Simulation summary

## ScO₂ (No. 12), (111̄) slab
r2SCAN results
E_vac − E_VBM: 5.72 eV

## nordenskiöldine (CaSn(BO₃)₂)
r2SCAN results
lattice thermal conductivity along the a axis at room temperature from the Boltzmann transport equation with r2SCAN: 12.86 W m⁻¹ K⁻¹
phonon thermal conductivity along b at room temperature from r²SCAN Boltzmann transport calculations: 12.86 W m⁻¹ K⁻¹
c-axis κ_lat at room temperature from first-principles Boltzmann transport (r²SCAN): 6.84 W m⁻¹ K⁻¹
MFP below which phonons contribute 50% of κ_lat at room temperature (r²SCAN, BTE): 48.4 nm
isotope-pure κ_ph at room temperature, averaged over directions (BTE, r2SCAN): 11.16 W m⁻¹ K⁻¹
Γ_4ph/Γ_total of heat-carrying phonons at room temperature (r2SCAN, BTE): 3.9 %

## ordered SnTe₀.₂₅S₀.₇₅ (No. 6)
optB88-vdW results
calculated E_g (direct): 0.81 eV

## Ti₃W₂MoB₄ (No. 38)
r2SCAN results
formation energy: -0.68 eV per atom

## HfZr₂C₂ (No. 15)
the Boltzmann equation for a metal (on r2SCAN's electron-phonon coupling, with PBEsol's spin-orbit correction) results
electronic mean free path ℓ at room temperature from r²SCAN, with any spin–orbit coupling correction included: 5.9 nm
intrinsic (phonon-limited) resistivity ρ at room temperature: 31.01 μΩ-cm
r2SCAN resistivity of a square wire of width 8 nm at room temperature, including any spin-orbit correction: 38.6 μΩ-cm
Drude relaxation time at room temperature (r2SCAN, with any spin-orbit correction): 11.8 fs
resistivity anisotropy ρ_max/ρ_min (r2SCAN, with any spin-orbit correction): 1.91
ρ_ph(300 K) along the best-conducting direction (r2SCAN, SOC-corrected where applicable): 25.71 μΩ-cm

## MgCdSn2As4 (I-4)
Boltzmann equation in r2SCAN+rVV10 results
wave-like tunneling fraction of the lattice thermal conductivity at room temperature from the Boltzmann transport equation with r2SCAN: 0.85 %
ratio of maximum to minimum directional lattice thermal conductivity at room temperature from the Boltzmann transport equation with the r2SCAN functional: 1.04
worst-direction phonon thermal conductivity k_ph at room temperature (Boltzmann transport, r2SCAN): 7.31 W m⁻¹ K⁻¹
average phonon linewidth-to-frequency ratio at room temperature from the Boltzmann transport equation with r2SCAN: 0.97 %
isotropic average of the lattice thermal conductivity tensor at room temperature (Boltzmann transport, r2SCAN meta-GGA): 7.52 W m⁻¹ K⁻¹

## inverse trirutile Cr₂WO₆
r2SCAN, with HSE06's ε∞ results
static ε_r: 18.8

## NaSCN (Pnma)
r2SCAN results
energy of the next band above the CBM at the same k-point, relative to the CBM: 0.03 eV
closest approach in energy of the top valence band to the next lower band around the VBM: 0.00 eV
effective hole mass m_h* along the direction of smallest mass: 0.82 m₀
hole effective mass in the heaviest direction: 11.08 m₀
energy separation between the VBM and the opposite-spin valence band edge: 0.00 eV
energy separation to the next band at the valence band maximum: 0.03 eV